compound & system & method & remark & result \\
\hline
the gas-phase protolysis Ti(CH3O)2I2 + CH3OH → Ti(CH3O)3I + HI & - & r²SCAN-D4//ωB97X-D3(BJ) & the same calculation in ωB97M-V missed its lab check on transition metals' reaction enthalpies & reaction enthalpy at 298 K 2.4 kJ/mol \\
gas-phase reaction Ru(C2H5)Cp(CO)2 + SiF(OH)(OSiH3)2 → Ru(OSiF(OSiH3)2)Cp(CO)2 + C2H6 & second reactant: a molecular model of a silanol beside a fluoride; surface modeled: silica & ωB97M-V//ωB97X-D3(BJ) & not checked against measurements & reaction enthalpy at 298 K -36.8 kJ/mol; Gibbs energy of reaction at 100 °C and 1 bar -15.8 kJ/mol; Gibbs energy of reaction at 200 °C and 1 bar -9.7 kJ/mol; Gibbs energy of reaction at 300 °C and 1 bar -3.4 kJ/mol; Gibbs energy of reaction at 400 °C and 1 bar 3.1 kJ/mol \\
the gas-phase protolysis Ta(CH3O)Br4 + CH3OH → Ta(CH3O)2Br3 + HBr & - & CCSD(T)//ωB97X-D3(BJ) & the same calculation in ωB97M-V missed its lab check on transition metals' reaction enthalpies & reaction enthalpy at 298 K -34.5 kJ/mol \\
gas-phase abstraction reaction of MoCl4 with SiCl3 to give MoCl3 and SiCl4 & - & ωB97M-V//ωB97X-D3(BJ) & this method missed its lab check on transition metals' reaction enthalpies & reaction enthalpy at 298 K -143.4 kJ/mol; Gibbs energy of reaction at 100 °C and 1 bar -137.8 kJ/mol; Gibbs energy of reaction at 200 °C and 1 bar -136.5 kJ/mol; Gibbs energy of reaction at 300 °C and 1 bar -135.2 kJ/mol; Gibbs energy of reaction at 400 °C and 1 bar -133.9 kJ/mol \\
the gas-phase protolysis GeH4 + CH3SH → GeH3SCH3 + H2 & - & r²SCAN-D4//ωB97X-D3(BJ) & - & reaction enthalpy at 298 K -31.6 kJ/mol \\
protolysis ZnCl2 + (CH3)3CNH2 → Zn((CH3)3CNH)Cl + HCl (gas phase) & - & CCSD(T)//ωB97X-D3(BJ) & - & reaction enthalpy at 298 K 92.9 kJ/mol \\
gas-phase abstraction reaction of CrO2Cl2 with SiCl3 to give CrO2Cl and SiCl4 & - & PBE0-D3(BJ)//ωB97X-D3(BJ) & the same calculation in ωB97M-V missed its lab check on transition metals' reaction enthalpies & reaction enthalpy at 298 K -166.9 kJ/mol \\
gas-phase abstraction from Al(C2H5)3 by atomic chlorine to form Al(C2H4)(C2H5)2 and HCl & - & PBE0-D3(BJ)//ωB97X-D3(BJ) & - & reaction enthalpy at 298 K -78.9 kJ/mol \\
gas-phase protolytic ligand exchange between ZrF4 and (CH3)3CNH2 forming Zr((CH3)3CNH)F3 and HF & - & PW6B95-D3(BJ)//ωB97X-D3(BJ) & the same calculation in ωB97M-V missed its lab check on transition metals' reaction enthalpies & reaction enthalpy at 298 K 93.8 kJ/mol \\
gas-phase protolytic ligand exchange between Al(CH3)2Cl and CH3CH(CH3)OH forming Al(CH3CH(CH3)O)(CH3)Cl and CH4 & - & PW6B95-D3(BJ)//ωB97X-D3(BJ) & - & reaction enthalpy at 298 K -143.3 kJ/mol \\
the gas-phase ligand exchange RuCl4 + SiH(CH3)3 → RuHCl3 + SiCl(CH3)3 & - & PW6B95-D3(BJ)//ωB97X-D3(BJ) & not checked against measurements; a ground state's spin is unsure & reaction enthalpy at 298 K -90.1 kJ/mol \\
the gas-phase protolysis SiHClI2 + HI → SiHI3 + HCl & - & r²SCAN-D4//ωB97X-D3(BJ) & - & reaction enthalpy at 298 K 14.9 kJ/mol \\
gas-phase protolysis MoHCp(CO)3 + CH3OH → Mo(CH3O)Cp(CO)3 + H2 & - & r²SCAN-D4//ωB97X-D3(BJ) & the same calculation in ωB97M-V missed its lab check on transition metals' reaction enthalpies & reaction enthalpy at 298 K 51.4 kJ/mol \\
protonolysis reaction Co(CH2CHCH2)(CO)3(g) + HI(g) → CoI(CO)3(g) + CH3CHCH2(g) & - & CCSD(T)//ωB97X-D3(BJ) & the same calculation in ωB97M-V missed its lab check on transition metals' reaction enthalpies; a large T1 diagnostic & reaction enthalpy at 298 K -27.7 kJ/mol \\
gas-phase protolytic ligand exchange between HfI4 and CH3CH(CH3)OH forming Hf(CH3CH(CH3)O)I3 and HI & - & r²SCAN-D4//ωB97X-D3(BJ) & the same calculation in ωB97M-V missed its lab check on transition metals' reaction enthalpies & reaction enthalpy at 298 K -31.8 kJ/mol \\
the gas-phase protolysis W(OH)Cl5 + H2O → W(OH)2Cl4 + HCl & - & CCSD(T)//ωB97X-D3(BJ) & the same calculation in ωB97M-V missed its lab check on transition metals' reaction enthalpies & reaction enthalpy at 298 K -26.2 kJ/mol \\
gas-phase ligand exchange SiH2I2 + SiH2I2 → SiHI3 + SiH3I & - & PW6B95-D3(BJ)//ωB97X-D3(BJ) & not checked against measurements & reaction enthalpy at 298 K -0.1 kJ/mol \\
gas-phase oxygen transfer Cu(acac) + N2O → CuO(acac) + N2 & acac: acetylacetonate & r²SCAN-D4//ωB97X-D3(BJ) & the same calculation in ωB97M-V missed its lab check on transition metals' reaction enthalpies & reaction enthalpy at 298 K -79.2 kJ/mol \\
the gas-phase abstraction Ga(CH3)3 + NH2 → Ga(CH2)(CH3)2 + NH3 & - & r²SCAN-D4//ωB97X-D3(BJ) & - & reaction enthalpy at 298 K -32.4 kJ/mol \\
gas-phase ligand exchange between TiF4 and In(CH3)3 to form Ti(CH3)F3 and In(CH3)2F & - & r²SCAN-D4//ωB97X-D3(BJ) & not checked against measurements & reaction enthalpy at 298 K 69.6 kJ/mol \\
insertion MoO2Cl2(g) + GeH2(g) → MoO2(GeH2Cl)Cl(g) & - & ωB97M-V//ωB97X-D3(BJ) & this method missed its lab check on transition metals' reaction enthalpies & reaction enthalpy at 298 K -130.9 kJ/mol; Gibbs energy of reaction at 100 °C and 1 bar -77.2 kJ/mol; Gibbs energy of reaction at 200 °C and 1 bar -61.9 kJ/mol; Gibbs energy of reaction at 300 °C and 1 bar -46.5 kJ/mol; Gibbs energy of reaction at 400 °C and 1 bar -31.2 kJ/mol \\
gas-phase ligand exchange between HfF4 and Ga(CH3)3 to form Hf(CH3)F3 and Ga(CH3)2F & - & PW6B95-D3(BJ)//ωB97X-D3(BJ) & not checked against measurements & reaction enthalpy at 298 K 78.7 kJ/mol \\
gas-phase oxidative addition Ir(EtCp) + SiHCl3 → IrH(SiCl3)(EtCp) & - & PBE0-D3(BJ)//ωB97X-D3(BJ) & the same calculation in ωB97M-V missed its lab check on transition metals' reaction enthalpies; strong spin-orbit coupling is left out; an atom bridges the metal and another atom in the product & reaction enthalpy at 298 K -367.1 kJ/mol \\
gas-phase abstraction Si(CH3)3(N(CH3)2) + Cl → Si(CH2)(CH3)2(N(CH3)2) + HCl & - & r²SCAN-D4//ωB97X-D3(BJ) & - & reaction enthalpy at 298 K -24.8 kJ/mol \\
gas-phase ligand exchange between AlH2(C2H5) and SiH4 to form AlH3 and SiH3CH2CH3 & - & PW6B95-D3(BJ)//ωB97X-D3(BJ) & not checked against measurements & reaction enthalpy at 298 K -2.2 kJ/mol \\
gas-phase reaction MoCp2 + SiH(OSiH3)3 → MoH(Si(OSiH3)3)Cp2 & second reactant: a molecular model of a hydride; surface modeled: silica & ωB97M-V//ωB97X-D3(BJ) & not checked against measurements & reaction enthalpy at 298 K -158.4 kJ/mol; Gibbs energy of reaction at 100 °C and 1 bar -77.2 kJ/mol; Gibbs energy of reaction at 200 °C and 1 bar -56.3 kJ/mol; Gibbs energy of reaction at 300 °C and 1 bar -35.8 kJ/mol; Gibbs energy of reaction at 400 °C and 1 bar -15.6 kJ/mol \\
gas-phase ligand exchange W((CH3)3CN)2(N(CH3)2)2 + Si2H6 → WH((CH3)3CN)2(N(CH3)2) + CH3N(CH3)SiH2SiH3 & - & ωB97M-V//ωB97X-D3(BJ) & not checked against measurements & reaction enthalpy at 298 K 17.9 kJ/mol; Gibbs energy of reaction at 100 °C and 1 bar 7.4 kJ/mol; Gibbs energy of reaction at 200 °C and 1 bar 4.3 kJ/mol; Gibbs energy of reaction at 300 °C and 1 bar 1.1 kJ/mol; Gibbs energy of reaction at 400 °C and 1 bar -2.2 kJ/mol \\
the gas-phase protolysis Rh(hfac)(CO)2 + H2O2 → Rh(OOH)(CO)2 + Hhfac & Hhfac: hexafluoroacetylacetone (enol), hfac: hexafluoroacetylacetonate & ωB97M-V//ωB97X-D3(BJ) & this method missed its lab check on transition metals' reaction enthalpies & reaction enthalpy at 298 K 103.1 kJ/mol; Gibbs energy of reaction at 100 °C and 1 bar 90.8 kJ/mol; Gibbs energy of reaction at 200 °C and 1 bar 86.9 kJ/mol; Gibbs energy of reaction at 300 °C and 1 bar 82.9 kJ/mol; Gibbs energy of reaction at 400 °C and 1 bar 78.9 kJ/mol \\
vapor-phase oxidative addition (OA) step RuCl2(CO)2 + CH4 → RuH(CH3)Cl2(CO)2 & - & ωB97M-V//ωB97X-D3(BJ) & this method missed its lab check on transition metals' reaction enthalpies; a species has a lower, rearranged form & reaction enthalpy at 298 K 78.3 kJ/mol; Gibbs energy of reaction at 100 °C and 1 bar 128.7 kJ/mol; Gibbs energy of reaction at 200 °C and 1 bar 142.1 kJ/mol; Gibbs energy of reaction at 300 °C and 1 bar 155.3 kJ/mol; Gibbs energy of reaction at 400 °C and 1 bar 168.1 kJ/mol \\
gas-phase oxidative addition RhCp(CO) + H2S → RhHCp(SH)(CO) & - & ωB97M-V//ωB97X-D3(BJ) & this method missed its lab check on transition metals' reaction enthalpies & reaction enthalpy at 298 K -146.4 kJ/mol; Gibbs energy of reaction at 100 °C and 1 bar -87.6 kJ/mol; Gibbs energy of reaction at 200 °C and 1 bar -71.6 kJ/mol; Gibbs energy of reaction at 300 °C and 1 bar -55.8 kJ/mol; Gibbs energy of reaction at 400 °C and 1 bar -40.1 kJ/mol \\
silylation channel of the gas-phase HfI4 + Si2Cl6 reaction leading to Hf(SiCl3)I3 + SiCl3I & - & PW6B95-D3(BJ)//ωB97X-D3(BJ) & not checked against measurements; an atom bridges the metal and another atom in the product & reaction enthalpy at 298 K 99.9 kJ/mol \\
gas-phase ligand exchange between RhF6 and Al(C2H5)3 to form Rh(C2H5)F5 and Al(C2H5)2F & - & PW6B95-D3(BJ)//ωB97X-D3(BJ) & not checked against measurements; a species has a lower, rearranged form; a species is a high-lying quartet, not what would really form & reaction enthalpy at 298 K -337.6 kJ/mol \\